1. Au, uniaxial ε_[111] = +1.5%, ε⊥ = 0: DFT (PBEsol) basal-plane ρe-ph at 300 K 2.578 μΩ·cm, c-axis resistivity due to electron-phonon scattering at 300 K 2.702 μΩ·cm, EPC constant λ 0.180, 300 K electron mean free path 33.57 nm [experiment: unstrained Au (Fm-3m): resistivity = 2.2 μΩ cm (bulk value), electron–phonon coupling constant = 0.13 (femtosecond pump-probe reflectivity); unstrained Au (fcc, Fm-3m): resistivity = 2.19 μΩ cm (273 K)]
2. RbCsS [F-43m]: HLE17 electron band mass 0.42 m₀
3. cubic Al4CdMgO8 [F-43m]: DFT (PBEsol) E_form -2.76 eV/atom
4. tetragonal Sr4SSe3 [P4/mmm]: HSE06 hybrid DFT theoretical smallest direct gap 3.137 eV
5. orthorhombic Mg4IrPdLa2 [Amm2], constrained to the La2PdIrIn4 lattice: optB88-vdW DOS within ~0.2 eV of EF 0.684 states/eV per atom
6. CsRbOsO4 [I-4]: HISS+SOC theoretical Eg 3.29 eV
7. hexagonal Ca2Zn2GeSn [P-6m2]: PET-OMat-S (machine-learned potential) modulus of rigidity (Hill average) 35.43 GPa, Young's modulus (Voigt–Reuss–Hill average) 84.15 GPa, elastic modulus C11 121.2 GPa, elastic modulus C12 30.34 GPa, elastic modulus C13 22.63 GPa, elastic modulus C33 49.58 GPa
8. cubic RhNbTaTi [F-43m], constrained to the TiTaMoRh lattice: DFT (PBEsol) (remark: doubtful) mean Fermi speed 3.197 10⁵ m/s
9. tetragonal CdZnAgTi [P4mm], constrained to the TiAgZnIn lattice: r2SCAN meta-GGA electrical resistivity at 300 K 21.4 μΩ·cm
10. hexagonal SnNi [P63/mmc]: HSEsol min. optical phonon freq. at Γ (imag. as negative) 141.6 cm-1
11. MgHg4SSeTe3 [Cm]: r2SCAN meta-GGA min. optical phonon freq. at Γ (imag. as negative) 14.76 cm-1
12. Cs2Li4PSb [Pmm2]: r2SCAN meta-GGA (remark: without LO-TO splitting) highest Γ-point phonon frequency 455 cm-1
13. monoclinic Pd8Pt2NbTa [C2/m], +3% [100] uniaxial strain: r2SCAN meta-GGA DOS within ~0.4 eV of EF 0.587 states/eV per atom, elastic strain energy 6.905 meV atom⁻¹, tension-positive uniaxial stress 4.842 GPa
14. wolframite TaInO4, -1% [010] uniaxial strain: r2SCAN meta-GGA min. optical phonon freq. at Γ (imag. as negative) 108.9 cm-1, mean high-frequency relative permittivity 4.498, mean long-wavelength refractive index 2.121
15. In6P3AsSb2 [P3m1], -0.5% uniaxial strain along [1-100]: r2SCAN meta-GGA volume 29.2 Å3/atom
16. KLi2SbSe3S [Cm]: DFT (PBEsol) (remark: doubtful) static dielectric constant ε0 8.8